Crystal; Symmetry; System; Theory; Remark; Vacuum work function [eV]
scandium rhodium selenide Sc₇Rh₂Se₂; -; film, in (010) orientation,, film thickness ~14 Å, plane indexed on the ordered lattice, Ir replacing the outermost Rh atoms; PBEsol; -; 3.91
ThCr2Si2-type RbCo₂Se₂ (100) surface; I4/mmm, #139; 7.6 Å thick layer; HSE06; doubtful; 3.70
intermetallic Ag₇Al₃ (001) surface; P-1, #2; 14.0 Å thick layer; r²SCAN; -; 4.23
hafnium digermanide; -; film, in (100) orientation,, around 8 angstroms thick, outermost germanium swapped out for silicon; PBEsol; -; 4.57
scandium selenide Sc₂Se; -; film, in (100) orientation,, around 7 angstroms thick, outermost scandium swapped out for indium; r²SCAN; -; 4.38
intermetallic Nb₅Pd₄Au (110) surface; P4/mmm, #123; 5.9 Å thick layer; HISS; -; 4.22
HfTi2MoN4; P-3m1; (11-20) surface, 7.3 Å film; HSE06; -; 3.38
gold antimonide Au₂Sb; P6₃/mmc, #194; (11-20) slab, 4.2 Å thick layer; MS-PBEl; doubtful; 4.70
cobalt silicide Co₃Si; Cmcm, #63; (110) slab, 14.2 Å thick layer; HSE06; doubtful: the cells may be in different spin or electronic states, so their differences needn't come from the stated change; 4.23
NiBiTe; P3m1; (11-20) surface, 8.0 Å film; HSE06; -; 4.56
Zr4Mn; I4/m; (100) surface, 11.7 Å film; PBEsol; -; 3.52
SnSi3C; Imm2; (010) surface, 3.8 Å film; r2SCAN+SOC; -; 4.47
platinum antimonide Pt₃Sb₂; Ibam, #72; (110) slab, 22.3 Å thick layer; HSE06; -; 4.61
intermetallic Sc₂GaSn₃ (001) surface; I4₁/amd, #141; 15.1 Å thick layer; LDA; -; 4.39
CaPtAl; P4/nmm; (100) surface, 6.3 Å film; PBEsol; -; 3.48
CaLa2Ir; -; (11-20) film, about 8 Å thick (on the ordered crystal's own axes), with Sr for the outermost Ca; PBEsol; -; 2.83
nickel subsulfide (0001) surface; R32, #155; 9.3 Å thick layer; r²SCAN; -; 5.36
intermetallic Zr₂MnRh (110) surface; P4/mmm, #123; 9.0 Å thick layer; HISS; doubtful; 4.01
titanium vanadium germanide TiVGe; P4/nmm, #129; (001) slab, 14.0 Å thick layer; r2SCAN+D3(BJ); -; 3.32
intermetallic Mg₄NiCu (101) surface; P4/mcc, #124; 4.0 Å thick layer; HSE06; -; 3.44
intermetallic InGa₄Bi; -; film, in (11-20) orientation,, around 7 angstroms thick, outermost gallium swapped out for tin; LDA; -; 3.99
intermetallic ScAuZnIn (110) surface; F-43m, #216; 11.7 Å thick layer; r2SCAN+SOC; -; 4.29
calcium; -; film, in (0001) orientation,, around 13 angstroms thick, outermost calcium swapped out for strontium; PBEsol; -; 2.99
barium molybdenum selenide BaMo₃Se₃; P6₃/m, #176; (0001) slab, 11.2 Å thick layer; PBEsol; -; 3.27
ZnSn2Bi; R3m; (11-20) surface, 6.5 Å film; HSE06; -; 4.28
intermetallic Ca₄IrPt (001) surface; C2/c, #15; 5.2 Å thick layer; LDA; -; 1.44
intermetallic Ni₂MnIn (110) surface; Fm-3m, #225; 6.3 Å thick layer; PBEsol; -; 4.64
manganese zinc carbide Mn₂ZnC; P6₃/mmc, #194; (10-10) slab, 12.2 Å thick layer; HSE06; -; 3.47
intermetallic Hf₃MoRu₂; -; film, in (110) orientation,, around 11 angstroms thick, outermost ruthenium swapped out for iridium; r²SCAN; -; 4.32
TaV5W6; -; (001) film, about 13 Å thick ({110} on the underlying cubic axes); PBEsol; -; 4.86
YZr2Ga; Cmcm; (010) surface, 10.3 Å film; r²SCAN; -; 2.97
Ba2SnGe; Amm2; (010) surface, 7.7 Å film; r2SCAN+rVV10; -; 3.26